Computed values

## Si-N bond breaking by H2O (aqueous, Si3N4 cluster model Si(NH$_2$)$_2$F-N(SiH$_3$)$_2$), alternative associative route rather than the lowest found, in neat water with 3 additional explicit waters
ωB97M-V/SMD//B3LYP-D4 results
remark: this method missed its lab check; ωB97M-V's Si-N barriers are far below those from measured etch rates
Gibbs free energy barrier at 25 °C (largest rise from the reactants or any preceding minimum): 75.8 kJ mol⁻¹

## hydroxylated α-cristobalite SiO$_2$(101) (single silanols, 4.9 OH/nm²), B atom (in BClHO; bonded to O and Cl, and to O of the surface) of the adsorbed product of the step O-BCl2* + H2O → O-BCl(OH)* + HCl (earlier: BCl3 binds at O-H and loses Cl as HCl), surface coverage 0.61 nm⁻²
PBEsol ΔSCF on r²SCAN+rVV10 geometries results
remark: not checked against measurements; the product may have lower forms
B 1s XPS peak shift in binding energy, referenced to B with 3 bonded Cl neighbours in BCl$_3$ vapour: -1.01 eV

## Cu$_2$O(100) with 5.6×10¹⁴ cm⁻² bridging OH (copper native oxide model), reaction O-H* + Ru(tmm)(CO)3 → O-Ru(CO)3(tmm·H)* (Ru(tmm)(CO)3 = tricarbonyl(trimethylenemethane)ruthenium) at a full inhibitor layer of 3-hexyne (bound by hexyne + H* → C6H11*; 2.8 per nm²), less one molecule per cell,, lateral cell area 1.43 nm², under 10 Pa of gas
transition-state theory on optB88-vdW//r²SCAN+rVV10 results
remark: not checked against measurements; the product can fall back, so it assumes a further step that takes 1 s; with estimated vibrations
log₁₀ of the net reaction rate per surface site (s⁻¹) at 150 °C, side reactions ignored: -13.6
log₁₀ of the net reaction rate per surface site (s⁻¹) at 250 °C, side reactions ignored: -13.6
log₁₀ of the net reaction rate per surface site (s⁻¹) at 350 °C, side reactions ignored: -13.7

## amorphous In-Ga-Zn-O (In:Ga:Zn = 4:1:1), O atom (neighbours Ga at 1.92 Å (which has 4 O), Ga at 1.96 Å (5 O), Zn at 1.99 Å (4 O), In at 2.27 Å (6 O)), undefected host, quenched structure no. 4
r²SCAN ΔSCF results
remark: not checked against measurements; a learned potential made the glass
O 1s chemical shift in binding energy, referenced to the average of all O sites in the defect-free film: 0.65 eV